Relaxed structures from a DFT study of interstitial C at the coincidence interface of NiAl(110) with O-terminated α-quartz SiO2(0001)

They can include metastable forms and reference structures, such as a clean host or a free molecule. Learned potentials proposed many of the starting structures, and made any amorphous part.

A periodic cell (Al92Ni92O96Si40), relaxed in r2SCAN with the first 54 atoms held:
320
Lattice="8.5906 0 0 0 20.2483 0 -0.2055 -1.1179 22.9978" pbc="T T T"
Al 0.323 1.729 0.011
Al 5.979 9.548 0.025
Al 0.394 13.598 -0.001
Ni 4.376 11.595 0.145
Ni 4.623 15.631 0.084
Ni 7.573 15.771 0.084
Al 6.074 5.73 0.183
Ni 1.766 19.882 0.2
Ni 4.412 19.917 0.238
Ni 7.407 20.069 0.189
Ni 7.306 3.6 0.286
Ni 2.131 4.267 0.263
Ni 1.568 7.398 0.301
Ni 7.726 11.599 0.334
Ni 4.506 3.777 0.377
Ni 7.671 7.635 0.387
Ni 3.167 9.546 0.438
Ni 1.755 11.624 0.533
O 2.204 10.683 20.132
Si 1.721 12.199 20.113
Si 6.151 -0.818 20.418
Si 1.805 7.101 20.401
Si 5.924 9.851 20.381
Si 6.051 14.707 20.443
Si 1.688 17.089 20.406
Si 5.831 4.633 20.533
Si 1.35 2.234 20.606
O 5.475 0.411 21.19
O 1.165 8.38 21.202
O 6.087 8.532 21.294
O 2.344 15.921 21.348
O 1.01 3.581 21.419
O 5.422 11.062 21.354
O 6.557 13.489 21.383
O 5.229 15.69 21.448
O 6.41 18.176 21.432
O 2.326 6.003 21.451
Al 2.36 9.73 21.535
O 0.728 17.831 21.503
O 6.87 3.853 21.569
O 1.46 12.817 21.64
O 1.416 0.973 21.668
O 4.889 5.296 21.715
Al -0.101 4.444 22.546
Al 3.287 5 22.596
Al 5.874 12.322 22.563
Al 5.809 16.915 22.613
Al 5.644 0.659 22.918
Al 0.334 8.46 22.94
Al 3.006 16.685 22.894
Al 0.069 16.781 22.876
Al 2.833 0.674 22.972
Al 2.891 12.56 22.989
Ni 1.487 14.754 22.977
Ni 4.698 13.737 1.826
Ni 4.66 17.795 1.837
Ni 7.374 17.817 1.771
Ni 7.425 13.742 1.922
Al 3.175 15.75 1.944
Ni 1.736 17.772 1.904
Ni 7.421 1.656 2
Al 0.363 3.662 2.029
Al 0.327 15.74 1.971
Al 6.057 15.765 1.98
Al 0.269 19.826 2.04
Ni 1.722 1.564 2.058
Ni 4.565 1.615 2.066
Ni 4.495 5.678 2.066
Ni 7.556 5.659 2.066
Al 3.198 7.741 2.057
Al 6.007 7.655 2.084
Ni 7.48 9.669 2.057
Al 6.047 11.716 2.069
Ni 1.757 13.712 2.099
Al 3.123 19.818 2.118
Al 6.001 19.868 2.054
Al 3.116 3.601 2.248
Al 6.001 3.67 2.2
Ni 1.766 5.708 2.182
Ni 4.721 9.716 2.19
Al 0.372 7.709 2.266
Ni 1.692 9.73 2.314
Al 0.283 11.726 2.32
Al 3.269 11.698 2.251
Al 0.269 17.778 3.919
Al 3.182 17.782 3.942
Ni 1.75 15.759 3.962
Ni 4.62 15.785 3.988
Ni 7.454 15.764 4.007
Al 6.037 17.798 3.962
Ni 4.599 19.814 4.049
Ni 7.457 19.821 4.049
Al 0.28 1.606 4.075
Al 3.14 1.594 4.124
Al 6.033 1.608 4.095
Ni 7.495 3.632 4.104
Al 6.034 5.65 4.106
Al 0.317 5.658 4.143
Ni 4.609 7.664 4.083
Ni 7.442 7.66 4.107
Al 0.295 13.762 4.116
Al 3.219 13.758 4.084
Al 6.03 13.761 4.053
Ni 1.684 19.82 4.063
Ni 1.682 3.627 4.171
Ni 4.59 3.625 4.164
Al 3.163 5.658 4.164
Ni 1.797 7.696 4.17
Al 0.286 9.714 4.218
Al 3.214 9.709 4.201
Al 6.067 9.701 4.162
Ni 1.774 11.729 4.24
Ni 4.664 11.725 4.219
Ni 7.421 11.759 4.222
Ni 1.718 17.819 5.894
Al 3.138 15.779 6.044
Ni 4.57 17.819 5.997
Ni 7.49 17.773 5.984
Ni 4.606 1.636 6.119
Ni 7.481 1.609 6.149
Ni 7.49 5.67 6.142
Al 6.031 7.673 6.133
Al 0.357 15.768 6.052
Al 6.028 15.779 6.055
Al 0.283 19.828 6.089
Al 3.135 19.846 6.059
Al 6.04 19.83 6.054
Ni 1.675 1.607 6.157
Al 3.12 3.636 6.159
Al 6.068 3.632 6.165
Al 0.302 3.652 6.201
Ni 4.609 5.631 6.153
Ni 1.713 5.691 6.18
Al 0.309 7.704 6.16
Al 3.198 7.688 6.156
Ni 1.745 9.738 6.22
Ni 4.636 9.709 6.222
Ni 7.461 9.716 6.181
Al 0.295 11.747 6.247
Al 3.206 11.739 6.222
Al 6.051 11.764 6.248
Ni 1.768 13.737 6.152
Ni 4.611 13.769 6.164
Ni 7.462 13.773 6.182
Ni 4.478 15.822 8.049
Ni 7.588 15.792 8.034
Al 0.353 17.803 7.971
Al 3.081 17.835 7.957
Al 6.026 17.79 7.957
Ni 4.572 19.826 8.008
Al 3.143 1.61 8.08
Al 6.045 1.568 8.119
Ni 4.541 3.635 8.126
Al 3.157 5.668 8.143
Al 6.083 5.657 8.107
Ni 1.788 7.715 8.131
Ni 7.438 7.71 8.129
Ni 7.467 19.826 8.113
Ni 1.694 -0.381 8.165
Al 0.278 1.614 8.209
Ni 7.546 3.648 8.247
Al 0.282 5.719 8.227
Ni 4.606 7.683 8.157
Al 0.287 9.724 8.205
Al 3.19 9.709 8.195
Al 6.07 9.729 8.176
Al 0.367 13.763 8.168
Al 3.213 13.754 8.209
Ni 1.72 3.659 8.29
Ni 4.63 11.732 8.272
Ni 1.795 11.755 8.269
Al 5.963 13.863 8.255
Ni 1.787 15.744 8.312
Ni 7.397 11.809 8.36
Ni 4.553 17.797 9.762
Ni 7.444 17.873 9.794
Ni 6.069 15.877 9.852
Ni 1.81 1.626 10.028
Ni 4.575 1.639 9.953
Ni 1.77 5.676 10.028
Ni 4.664 5.727 9.962
Ni 4.673 9.671 10.028
Ni 7.498 13.845 9.966
Ni 1.695 17.873 9.976
Ni 7.377 1.676 10.102
Al 5.974 3.638 10.059
Ni 7.397 5.625 10.146
Ni 0.323 7.656 10.058
Ni 7.447 9.631 10.1
Ni 1.72 9.732 10.057
Ni 1.799 13.682 10.125
Ni 5.919 -0.474 10.152
Al 3.279 -0.423 10.197
Al 6.082 7.689 10.226
Al 0.305 11.778 10.332
Al 0.239 15.933 10.299
Al 0.117 -0.36 10.354
Al 3.136 7.698 10.419
Al 3.25 11.641 10.354
Al 3.288 15.867 10.394
Al 3.245 3.698 10.481
Al 0.386 3.613 10.606
Al 6.036 11.765 10.569
O 4.558 12.371 11.629
O 7.627 11.304 11.696
O 3.135 14.56 11.66
Al 5.994 17.609 11.684
Al 5.542 0.951 12.032
O 0.128 15.344 11.974
Al 0.932 8.022 12.213
Al 1.368 18.405 12.227
O 0.257 -0.42 12.294
O 3.64 4.134 12.257
O 0.642 4.185 12.313
Al 5.26 5.382 12.288
O 7.067 5.587 12.302
O 2.759 7.957 12.295
O 4.531 17.209 12.583
O 7.088 1.47 12.677
Si 3.927 13.528 12.658
O 7.177 17.354 12.933
O 2.771 19.191 12.891
O 4.436 1.701 13.138
O 0.454 9.422 13.093
Si 8.344 5.181 13.185
O 4.975 6.835 13.161
Si 8.141 10.726 13.178
Si 8.182 16.165 13.229
Si 8.249 0.651 13.395
Si 4.006 3.161 13.513
Si 3.819 7.825 13.544
O 5.106 14.294 13.482
Si 3.973 18.357 13.533
O 0.623 6.603 13.694
O 2.942 12.726 13.704
O 0.966 17.177 13.677
O 0.397 11.955 13.822
O 5.208 19.409 13.813
O 0.785 1.666 13.947
O 5.293 4.166 13.945
O 4.418 9.262 13.989
O 6.801 10.4 13.996
O 7.559 15.134 14.323
O 7.79 4.589 14.605
O 7.634 -0.187 14.656
O 2.917 3.086 14.696
Si 1.754 12.167 14.688
O 2.979 7.184 14.77
Si 6.082 14.578 14.763
Si 5.707 9.645 14.89
O 3.36 17.652 14.876
Si 6.15 -0.618 15.13
Si 1.805 17.319 15.134
Si 1.728 2.09 15.18
Si 6.313 4.39 15.228
Si 1.45 6.934 15.164
O 2.038 10.751 15.446
O 6.223 13.167 15.531
O 6.295 8.299 15.584
O 1.569 15.882 15.748
O 2.245 0.716 15.845
O 0.935 8.305 15.847
O 1.501 13.262 15.848
O 5.468 15.679 15.783
O 6.166 18.259 15.948
O 5.461 0.554 15.99
O 5.833 5.697 16.029
O 5.284 10.698 16.027
O 1.18 18.504 16.013
O 6.223 3.08 16.132
O 1.399 5.648 16.117
O 0.969 2.975 16.308
Si 1.546 9.66 16.553
Si 6.057 7.158 16.7
Si 5.725 12.115 16.654
Si 1.545 14.605 16.723
Si 1.73 -0.449 16.835
Si 5.775 16.929 16.771
Si 5.683 1.806 16.968
Si 1.237 4.359 17.095
O 2.83 9.257 17.439
O 4.398 12.632 17.402
O 0.367 10.26 17.485
O 7.39 7.055 17.619
O 4.764 7.497 17.596
O 0.207 14.684 17.627
O 2.89 14.721 17.607
O 3.003 -0.862 17.72
O 0.486 0.081 17.699
O 4.267 2.189 17.651
O 6.932 11.934 17.691
O 7.086 16.666 17.679
O 4.439 17.16 17.664
O 2.581 4.21 18.019
O -0.111 4.63 17.958
O 6.781 1.418 18.062
Si 3.865 8.543 18.444
Si 3.848 13.728 18.441
Si 8.054 11.132 18.513
Si 8.162 15.852 18.551
Si 3.884 18.366 18.602
Si 3.606 3.167 18.749
Si 7.954 5.983 18.686
Si 8.06 0.74 18.755
O 0.823 16.729 19.085
O 4.816 9.603 19.202
O 0.367 12.272 19.243
O 5.118 14.411 19.154
O 5.21 19.07 19.157
O 0.651 6.569 19.43
O 0.199 1.947 19.532
O 4.849 3.889 19.505
O 3.051 7.687 19.558
O 7.33 10.205 19.625
O 2.923 13.106 19.584
O 6.745 5.652 19.701
O 7.596 -0.403 19.789
O 2.775 2.327 19.846
O 2.96 17.916 19.844
O 7.427 15.327 19.875

A periodic cell (Al92CNi92O96Si40), relaxed in r2SCAN with the first 54 atoms held:
321
Lattice="8.5906 0 0 0 20.2483 0 -0.2055 -1.1179 22.9978" pbc="T T T"
Al 0.323 1.729 0.011
Al 5.979 9.548 0.025
Al 0.394 13.598 -0.001
Ni 4.376 11.595 0.145
Ni 4.623 15.631 0.084
Ni 7.573 15.771 0.084
Al 6.074 5.73 0.183
Ni 1.766 19.882 0.2
Ni 4.412 19.917 0.238
Ni 7.407 20.069 0.189
Ni 7.306 3.6 0.286
Ni 2.131 4.267 0.263
Ni 1.568 7.398 0.301
Ni 7.726 11.599 0.334
Ni 4.506 3.777 0.377
Ni 7.671 7.635 0.387
Ni 3.167 9.546 0.438
Ni 1.755 11.624 0.533
O 2.204 10.683 20.132
Si 1.721 12.199 20.113
Si 6.151 -0.818 20.418
Si 1.805 7.101 20.401
Si 5.924 9.851 20.381
Si 6.051 14.707 20.443
Si 1.688 17.089 20.406
Si 5.831 4.633 20.533
Si 1.35 2.234 20.606
O 5.475 0.411 21.19
O 1.165 8.38 21.202
O 6.087 8.532 21.294
O 2.344 15.921 21.348
O 1.01 3.581 21.419
O 5.422 11.062 21.354
O 6.557 13.489 21.383
O 5.229 15.69 21.448
O 6.41 18.176 21.432
O 2.326 6.003 21.451
Al 2.36 9.73 21.535
O 0.728 17.831 21.503
O 6.87 3.853 21.569
O 1.46 12.817 21.64
O 1.416 0.973 21.668
O 4.889 5.296 21.715
Al -0.101 4.444 22.546
Al 3.287 5 22.596
Al 5.874 12.322 22.563
Al 5.809 16.915 22.613
Al 5.644 0.659 22.918
Al 0.334 8.46 22.94
Al 3.006 16.685 22.894
Al 0.069 16.781 22.876
Al 2.833 0.674 22.972
Al 2.891 12.56 22.989
Ni 1.487 14.754 22.977
Ni 4.702 13.749 1.828
Ni 4.661 17.808 1.833
Ni 7.374 17.831 1.769
Ni 7.425 13.756 1.932
Ni 1.736 17.782 1.902
Ni 1.722 1.576 2.049
Ni 7.417 1.672 1.987
Al 0.365 3.681 2.017
Al 0.323 15.757 1.978
Al 3.18 15.763 1.952
Al 6.055 15.78 1.988
Al 0.269 19.841 2.029
Al 6 19.886 2.039
Ni 4.564 1.631 2.055
Ni 4.492 5.694 2.064
Ni 7.56 5.678 2.063
Al 6.004 7.674 2.08
Al 3.194 7.759 2.061
Ni 7.479 9.684 2.053
Al 6.048 11.735 2.073
Ni 1.755 13.732 2.1
Al 3.121 19.834 2.105
Al 3.114 3.625 2.24
Al 6.001 3.697 2.192
Ni 1.76 5.726 2.179
Ni 4.718 9.737 2.189
Al 0.375 7.737 2.265
Ni 1.695 9.758 2.32
Al 3.268 11.726 2.253
Al 0.28 11.752 2.321
Al 0.264 17.812 3.914
Al 3.189 17.817 3.932
Al 0.277 1.649 4.042
Ni 1.755 15.797 3.967
Ni 4.626 15.824 4.018
Ni 7.441 15.804 4.027
Al 6.033 17.837 3.951
Ni 1.685 19.856 4.043
Ni 4.601 19.865 4.023
Ni 7.447 19.865 4.023
Al 3.14 1.641 4.095
Al 6.032 1.655 4.07
Ni 4.586 3.674 4.149
Ni 7.497 3.678 4.086
Al 0.314 5.704 4.141
Al 6.034 5.694 4.099
Ni 4.609 7.704 4.084
Ni 7.439 7.703 4.106
Al 0.29 13.804 4.122
Al 3.216 13.799 4.094
Al 6.026 13.803 4.074
Ni 1.68 3.67 4.158
Al 3.159 5.706 4.157
Ni 1.793 7.738 4.174
Al 6.065 9.746 4.161
Al 0.281 9.758 4.218
Al 3.214 9.751 4.205
Ni 1.771 11.766 4.242
Ni 4.661 11.767 4.217
Ni 7.418 11.806 4.228
Ni 1.726 17.908 5.87
Al 0.372 15.837 6.042
Ni 7.46 17.835 5.971
Ni 4.588 17.911 5.979
Al 0.271 19.898 6.044
Al 3.145 19.933 6.023
Al 6.044 19.896 6.037
Ni 1.672 1.686 6.102
Ni 4.605 1.717 6.074
Ni 7.483 1.684 6.098
Al 3.119 3.711 6.139
Al 6.066 3.707 6.137
Ni 4.605 5.702 6.146
Ni 7.487 5.739 6.143
Al 6.029 7.74 6.131
Al 6.008 15.846 6.11
Al 3.145 15.852 6.063
Al 0.301 3.727 6.175
Ni 1.714 5.762 6.181
Al 0.303 7.769 6.16
Al 3.198 7.754 6.157
Ni 1.74 9.8 6.22
Ni 4.636 9.776 6.226
Ni 7.455 9.79 6.182
Al 3.2 11.799 6.227
Ni 1.758 13.797 6.152
Ni 4.593 13.841 6.185
Ni 7.466 13.845 6.207
Al 0.291 11.815 6.255
Al 6.044 11.839 6.257
Al 0.347 17.898 7.91
Al 3.071 17.972 7.889
Ni 4.584 -0.325 7.98
Al 3.14 1.695 8.03
Al 6.043 1.654 8.049
Ni 7.644 15.867 8.017
Al 6.03 17.859 8.008
Ni 1.685 -0.283 8.081
Ni 7.48 -0.329 8.085
Al 0.282 1.703 8.147
Ni 4.545 3.715 8.1
Al 3.155 5.74 8.145
Al 6.082 5.73 8.105
Ni 1.784 7.782 8.131
Ni 7.436 7.783 8.129
Ni 7.537 3.728 8.203
Al 0.278 5.79 8.218
Ni 4.606 7.743 8.158
Al 0.282 9.788 8.205
Al 3.188 9.772 8.194
Al 6.068 9.798 8.18
Al 0.361 13.826 8.223
Al 3.178 13.781 8.215
Ni 4.346 15.877 8.199
Ni 1.718 3.74 8.258
Ni 1.775 11.809 8.282
Ni 4.63 11.794 8.288
Al 5.941 13.964 8.275
Ni 7.396 11.88 8.363
Ni 1.766 15.824 8.394
C 3.052 16.651 9.547
Ni 4.475 17.925 9.767
Ni 7.567 18.002 9.792
Ni 4.591 1.729 9.886
Ni 6.134 15.995 9.856
Ni 1.794 1.719 9.975
Ni 7.367 1.746 10.006
Al 5.982 3.705 10.036
Ni 1.752 5.725 10.026
Ni 4.665 5.779 9.962
Ni 4.667 9.697 10.025
Ni 7.424 13.886 10.007
Ni 1.646 17.953 9.962
Ni 5.94 -0.408 10.129
Al 3.246 -0.267 10.121
Ni 7.411 5.67 10.145
Ni 0.315 7.698 10.057
Ni 7.446 9.677 10.104
Ni 1.72 9.764 10.056
Al 6.089 7.731 10.23
Ni 1.824 13.693 10.195
Al 0.305 11.823 10.339
Al 0.146 15.985 10.29
Al 0.145 -0.208 10.361
Al 3.134 7.736 10.421
Al 3.246 11.658 10.364
Al 3.241 3.761 10.465
Al 0.375 3.655 10.603
Al 6.046 11.789 10.576
Al 4.056 15.859 11.089
Al 6.082 17.733 11.616
O 7.651 11.287 11.7
O 4.58 12.277 11.698
O 3.209 14.483 11.841
Al 5.594 1.112 11.929
O 0.161 15.366 11.955
Al 0.928 7.989 12.22
Al 1.236 18.44 12.231
O 0.21 -0.349 12.318
O 3.628 4.144 12.255
O 0.628 4.171 12.325
Al 5.247 5.383 12.29
O 7.054 5.582 12.317
O 2.755 7.953 12.299
O 4.466 17.113 12.429
O 7.038 1.546 12.802
Si 3.974 13.382 12.779
O 2.706 19.073 12.908
O 7.083 17.283 12.966
O 4.395 1.678 13.063
O 0.45 9.385 13.107
Si 8.328 5.162 13.197
O 4.957 6.817 13.188
Si 8.148 10.695 13.181
Si 8.148 16.131 13.218
Si 8.191 0.677 13.453
Si 3.991 3.138 13.488
Si 3.911 18.226 13.498
Si 3.807 7.82 13.553
O 5.147 14.189 13.568
O 0.616 6.58 13.705
O 0.888 17.169 13.678
O 0.409 11.918 13.836
O 2.988 12.596 13.808
O 5.163 19.207 13.822
O 5.286 4.129 13.934
O 0.748 1.649 14.022
O 4.415 9.257 13.988
O 6.8 10.383 13.995
O 7.59 15.069 14.312
O 7.779 4.569 14.618
O 7.577 -0.251 14.651
O 2.919 3.056 14.687
Si 1.742 12.096 14.742
O 2.958 7.201 14.783
Si 6.139 14.52 14.82
O 3.34 17.423 14.793
Si 5.707 9.625 14.89
Si 6.09 -0.679 15.12
Si 1.764 17.251 15.112
Si 1.738 2.072 15.21
Si 6.296 4.36 15.222
Si 1.438 6.907 15.175
O 2.006 10.683 15.489
O 6.284 8.273 15.58
O 6.303 13.13 15.611
O 5.518 15.647 15.803
O 1.468 15.841 15.761
O 5.398 0.541 15.918
O 2.279 0.702 15.86
O 0.899 8.252 15.89
O 1.48 13.212 15.878
O 5.809 5.668 16.022
O 5.287 10.675 16.033
O 6.137 18.252 16.019
O 1.237 18.492 15.972
O 6.208 3.053 16.13
O 1.413 5.611 16.116
O 0.994 2.948 16.349
Si 1.522 9.597 16.596
Si 6.051 7.125 16.693
Si 5.731 12.074 16.693
Si 1.526 14.564 16.738
Si 1.775 -0.481 16.83
Si 5.795 16.892 16.806
Si 5.68 1.756 16.936
Si 1.26 4.341 17.116
O 4.395 12.614 17.406
O 2.822 9.207 17.459
O 0.356 10.213 17.529
O 7.392 7.016 17.598
O 4.774 7.471 17.609
O 2.9 14.709 17.574
O 0.551 0.02 17.735
O 4.292 2.14 17.677
O 0.216 14.627 17.68
O 7.13 16.642 17.676
O 4.467 17.088 17.717
O 3.063 19.327 17.674
O 6.907 11.873 17.755
O 6.823 1.329 17.972
O 2.618 4.196 18.019
O -0.083 4.612 17.986
Si 3.85 13.724 18.433
Si 3.88 8.52 18.457
Si 8.059 11.099 18.552
Si 8.181 15.826 18.57
Si 3.906 18.327 18.61
Si 8.088 0.707 18.741
Si 7.962 5.971 18.687
Si 3.627 3.141 18.753
O 5.123 14.403 19.149
O 0.842 16.712 19.08
O 4.832 9.6 19.188
O 5.221 19.055 19.155
O 0.364 12.26 19.25
O 0.657 6.585 19.415
O 0.203 1.932 19.52
O 4.867 3.87 19.506
O 3.073 7.68 19.585
O 2.91 13.117 19.572
O 6.752 5.649 19.703
O 7.356 10.178 19.674
O 7.599 -0.408 19.793
O 2.957 17.925 19.847
O 2.778 2.32 19.851
O 7.429 15.335 19.893

A slab (Al92CNi92O96Si40, net moment 1.6 μB), relaxed in r2SCAN with the first 54 atoms held:
321
Lattice="8.5906 0 0 0 20.2483 0 0 0 36.5" pbc="T T F"
Si 1.721 12.199 15.049
O 2.204 10.683 15.067
Si 1.805 7.101 15.336
Si 5.924 9.851 15.316
Si 1.688 17.089 15.341
Si 6.051 14.707 15.378
Si 6.151 19.43 15.353
Si 1.35 2.234 15.541
Si 5.831 4.633 15.468
O 5.475 0.411 16.125
O 1.165 8.38 16.137
O 6.087 8.532 16.229
O 5.422 11.062 16.289
O 6.557 13.489 16.318
O 2.344 15.921 16.283
O 1.01 3.581 16.354
O 2.326 6.003 16.386
O 5.229 15.69 16.383
O 0.728 17.831 16.438
O 6.41 18.176 16.367
O 6.87 3.853 16.504
Al 2.36 9.73 16.47
O 1.416 0.973 16.603
O 4.889 5.296 16.65
O 1.46 12.817 16.575
Al 8.49 4.444 17.481
Al 3.287 5 17.531
Al 5.874 12.322 17.498
Al 5.809 16.915 17.548
Al 3.006 16.685 17.829
Al 0.069 16.781 17.811
Al 0.117 0.612 17.944
Al 2.833 0.674 17.907
Al 5.644 0.659 17.853
Al 0.334 8.46 17.875
Al 0.188 12.48 17.932
Al 2.891 12.56 17.924
Ni 1.487 14.754 17.912
Al 5.774 8.43 17.958
Ni 4.417 14.513 18.017
Ni 7.367 14.653 18.017
Al 5.869 4.613 18.116
Ni 4.17 10.477 18.078
Ni 1.561 18.764 18.133
Ni 7.201 18.951 18.122
Ni 7.101 2.482 18.219
Ni 1.925 3.15 18.195
Ni 1.363 6.28 18.234
Ni 4.206 18.799 18.171
Ni 4.3 2.659 18.31
Ni 7.466 6.517 18.319
Ni 7.521 10.481 18.267
Ni 2.962 8.428 18.371
Ni 1.549 10.507 18.466
O 3.619 18.618 6.502
O 4.515 12.816 6.594
O 8.093 16.004 6.605
O 0.291 10.148 6.721
O 0.008 0.393 6.843
O 4.614 2.853 6.846
O 8.556 5.292 6.849
O 4.348 7.269 6.87
O 5.252 11.876 7.678
O 0.922 4.362 7.764
O 5.014 16.924 7.786
O 0.912 19.725 7.817
O 5.273 1.829 7.908
O 0.965 9.304 7.918
Si 7.527 16.323 8.05
Si 3.85 18.122 8.015
O 5.217 6.63 8.069
Si 4.051 12.869 8.143
Si 8.335 10.337 8.232
O 6.293 17.475 8.171
Si 8.287 0.369 8.43
Si 4.067 2.819 8.366
Si 8.296 5.2 8.44
Si 3.971 7.627 8.402
O 2.629 12.287 8.579
O 6.917 9.771 8.678
O 6.963 14.954 8.743
O 2.581 17.402 8.698
O 2.621 2.279 8.757
O 7.056 4.423 9.072
O 2.669 7.04 9.105
O 4.365 9.041 9.065
O 0.115 11.644 9.105
O 4.424 14.1 9.107
O 8.554 17.044 9.089
O 4.404 19.229 9.069
O 7.017 19.919 9.059
O 0.129 1.601 9.385
O 4.447 3.979 9.424
O 0.093 6.423 9.421
Si 5.734 9.573 9.749
Si 1.529 12.128 9.747
Si 5.808 14.618 9.796
Si 1.383 17.335 9.763
Si 5.695 19.638 9.929
Si 1.565 2.074 9.953
Si 5.846 4.386 10.13
Si 1.427 6.998 10.13
O 5.403 10.953 10.512
O 1.347 13.518 10.525
O 1.288 18.725 10.61
O 5.352 0.792 10.682
O 1.101 8.476 10.689
O 5.47 15.913 10.691
O 1.328 3.461 10.762
O 5.669 5.838 10.815
O 6.233 8.461 10.814
O 2.007 10.986 10.79
O 6.307 13.432 10.78
O 1.713 16.149 10.815
O 2.147 0.959 10.963
O 5.999 18.515 11.058
O 6.157 3.275 11.268
O 1.823 5.999 11.356
Si 1.655 9.666 11.636
Si 5.829 12.111 11.555
Si 1.589 14.736 11.551
Si 6.063 7.13 11.69
Si 5.787 17.074 11.747
Si 1.777 19.813 11.689
Si 5.725 1.824 11.849
Si 1.515 4.524 11.953
O 3.014 9.156 12.33
O 2.978 14.537 12.372
O 7.461 6.893 12.469
O 7.064 11.63 12.46
O 4.531 12.421 12.476
O 0.285 14.747 12.534
O 3.07 19.316 12.513
O 7.15 16.768 12.577
O 4.381 2.006 12.743
O 0.518 10.003 12.729
O 4.487 17.105 12.73
O 0.58 20.116 12.729
O 6.929 1.28 12.767
O 0.125 4.592 12.814
O 4.872 7.338 12.763
O 2.749 4.113 12.926
Si 3.886 13.626 13.338
Si 3.948 8.472 13.431
Si 8.174 15.882 13.443
Si 8.122 11.023 13.493
Si 3.876 18.369 13.533
Si 8.121 0.66 13.641
Si 8.047 5.869 13.561
Si 3.683 3.058 13.72
O 0.822 16.733 14.042
O 4.851 9.607 14.132
O 5.102 14.36 14.113
O 5.176 19.108 14.118
O 0.359 12.251 14.18
O 0.23 1.899 14.435
O 0.664 6.548 14.374
O 4.874 3.827 14.499
O 2.901 13.115 14.5
O 6.825 5.527 14.576
O 3.068 7.731 14.569
O 7.354 10.218 14.66
O 7.587 19.859 14.744
O 2.796 2.309 14.84
O 7.402 15.331 14.755
O 2.925 17.975 14.787
Ni 7.176 16.686 19.718
Ni 4.484 12.614 19.76
Ni 7.212 12.614 19.825
Ni 4.454 16.68 19.781
Ni 7.22 0.532 19.927
Al 0.12 14.621 19.902
Al 2.966 14.635 19.872
Al 5.849 14.644 19.9
Ni 1.525 16.65 19.851
Ni 1.515 0.439 19.99
Ni 4.362 0.492 19.997
Al 0.156 2.539 19.962
Ni 7.337 4.529 20.023
Ni 4.301 4.556 20.011
Al 5.813 6.53 20.041
Al 2.989 6.614 20.005
Ni 7.274 8.548 20
Al 5.836 10.586 19.984
Ni 1.553 12.591 20.018
Al 0.06 18.698 19.987
Al 5.803 18.742 19.993
Al 5.797 2.543 20.132
Ni 1.557 4.579 20.131
Ni 4.518 8.578 20.132
Al 2.919 18.69 20.058
Al 2.913 2.478 20.175
Al 0.157 6.572 20.216
Ni 1.478 8.596 20.248
Al 0.075 10.594 20.237
Al 3.063 10.556 20.169
Al 5.819 12.631 21.948
Ni 1.546 14.635 21.886
Ni 7.239 14.643 21.92
Ni 4.418 14.653 21.898
Al 0.064 16.656 21.899
Al 2.979 16.654 21.906
Al 5.835 16.672 21.913
Al 0.074 0.473 22.006
Al 5.824 0.477 22.026
Ni 7.283 2.505 22.038
Ni 4.404 6.544 22.05
Al 0.077 12.64 22.005
Al 3.021 12.632 21.988
Ni 1.486 18.677 22.013
Ni 4.407 18.676 21.999
Ni 7.244 18.697 22.015
Al 2.947 0.457 22.052
Ni 1.486 2.491 22.089
Ni 4.384 2.5 22.09
Al 0.11 4.526 22.105
Al 2.961 4.531 22.108
Al 5.826 4.522 22.065
Ni 7.241 6.521 22.1
Ni 1.583 6.558 22.137
Al 2.989 8.57 22.137
Al 5.873 8.559 22.107
Ni 1.566 10.614 22.132
Ni 4.456 10.587 22.12
Ni 7.208 10.621 22.113
Al 0.079 8.571 22.166
Al 0.103 14.646 23.945
Al 2.969 14.647 23.944
Ni 1.534 16.664 23.906
Ni 1.512 0.483 24.046
Ni 1.553 12.617 24.005
Ni 7.226 12.634 24.026
Al 5.819 14.657 23.962
Ni 4.406 16.684 23.978
Ni 7.233 16.669 24.003
Al 0.09 18.697 24.025
Al 2.949 18.697 24.007
Al 5.823 18.694 24.036
Ni 4.404 0.472 24.059
Ni 7.247 0.483 24.065
Al 0.095 2.505 24.101
Al 2.957 2.496 24.103
Al 5.827 2.49 24.093
Ni 1.54 4.522 24.13
Ni 4.392 4.503 24.102
Ni 7.264 4.518 24.125
Al 0.109 6.545 24.145
Al 2.983 6.541 24.145
Al 5.826 6.534 24.126
Ni 4.423 8.568 24.114
Al 0.097 10.598 24.115
Al 2.975 10.598 24.105
Al 5.849 10.606 24.128
Ni 4.42 12.621 24.075
Ni 1.52 8.574 24.188
Ni 7.274 8.566 24.172
Ni 7.291 14.663 25.949
Al 0.176 16.659 25.929
Al 0.095 12.614 25.983
Ni 1.539 14.61 25.973
Ni 4.348 14.682 25.952
Al 2.909 16.67 25.961
Ni 4.334 18.688 26.012
Ni 7.293 18.662 26.036
Al 5.828 0.411 26.113
Al 0.107 0.481 26.059
Al 2.948 0.48 26.05
Ni 1.537 2.521 26.124
Ni 4.395 2.478 26.14
Ni 7.255 2.494 26.097
Al 5.788 4.51 26.113
Ni 7.24 6.516 26.136
Al 3.007 8.578 26.109
Al 5.81 8.572 26.117
Ni 1.534 10.581 26.134
Ni 4.408 10.622 26.062
Ni 7.258 10.595 26.138
Al 2.99 12.623 26.09
Al 5.787 16.66 26.097
Ni 1.535 18.715 26.055
Al 2.985 4.516 26.176
Al 0.132 4.554 26.151
Ni 1.577 6.543 26.16
Ni 4.395 6.535 26.155
Al 0.097 8.544 26.248
Al 5.783 12.714 26.189
Ni 1.47 12.63 27.92
Ni 7.363 12.602 27.937
Ni 4.181 16.58 27.945
Ni 7.462 16.664 27.86
Ni 1.563 0.465 27.984
Ni 4.334 0.478 28.027
Ni 7.299 0.496 28.026
Ni 7.235 4.513 28.013
Ni 5.874 14.749 27.954
Ni 1.493 16.68 28.032
Ni 5.783 18.538 27.976
Ni 1.511 4.53 28.14
Ni 4.395 8.684 28.06
Al 0.072 14.595 28.063
Al 2.98 14.562 28.075
Al 0.077 18.769 28.102
Al 0.114 2.47 28.202
Al 2.955 2.508 28.247
Al 5.832 2.453 28.173
Ni 4.461 4.537 28.206
Al 5.826 6.62 28.199
Ni 0.098 6.743 28.218
Ni 1.847 8.665 28.167
Ni 6.969 8.694 28.183
Al 0.118 10.62 28.246
Al 5.779 10.747 28.166
Al 3.016 10.764 28.176
Al 3.026 18.68 28.168
Al 2.959 6.54 28.267
C 0.114 8.544 28.565
Al 5.861 16.713 29.566
Al 5.838 20.011 29.697
Al 8.578 5.017 29.895
Al 0 16.681 29.954
Al 5.962 4.557 30.07
